Simulation summary

[r2SCAN+rVV10] Y2CN2O2 (P-3m1), P substituting for N, 1 in 18: calculated largest eigenvalue gap in the neighborhood of the Fermi level = 3.964 eV, calculated HOMO-LUMO gap = 3.964 eV
[hybrid DFT (HSE06)] Pd₈AuZn₂ (C2/m, no. 12), (100) face, 13.1 Å film (remark: doubtful: it includes the strain energy of another functional's geometry): E_surf = 1.54 J m-2
[DFT (r2SCAN)] HfNbInC (P3̄m1, no. 164), (112̄0) face, 6.4 Å film: E_surf = 2.26 J m-2
[HSE06+D3] ZnS₂C₂O₆F₆ (R3̄, no. 148), two-dimensional structure, 1 layer: electron affinity χ = 1.04 eV
[DFT (r2SCAN)] Nb₄SnC₂P (P6̄m2, no. 187), Bi-for-Sn substitution, 1 in 4: electronic density of states near the Fermi level (within about 0.4 eV) = 0.424 states/eV per atom
[DFT (LDA)] AgIn₂SbTe₂ (Cmc2₁, no. 36), (110) face, 13.7 Å film: calculated electronic band gap = 0.33 eV
[optB86b-vdW] BaH₂At (Cm, no. 8), Te-for-At substitution (22-fold site), 1 in 8 (remark: doubtful: it includes the strain energy of another functional's geometry): substitution energy = 1.73 eV
[DFT (PBEsol)] Pd₈Ga₂Ge (Immm, no. 71): Debye temperature derived from elastic moduli = 288.9 K
[r2SCAN+rVV10] Hg₃ZrSe₂Cl₆ (P2₁/c, no. 14), Ga-for-Hg substitution (site 1 of 2), 16.7% Ga: cell spin magnetic moment = 1 Bohr magnetons, largest atomic spin magnetic moment = 0.260 Bohr magnetons
[DFT (r2SCAN)] FeRh₃Al₂ (P4/mmm, no. 123), (101) face, 8.4 Å film: magnetic moment per atom = 0.74 μB per atom
[r2SCAN+D3(BJ)-ATM] Ba₃SiO₅ (tribarium silicate) (I4/mcm, no. 140), Bi-for-Ba substitution (10-fold site), 1 in 12 (remark: doubtful: differences from other cells or methods may come from unequal k-meshes, smearings or other settings): largest atomic spin magnetic moment = 0.141 Bohr magnetons
[hybrid DFT (HSE06)] Rb₂PbGe₂Se₄ (C2/m, no. 12): calculated electronic band gap = 1.23 eV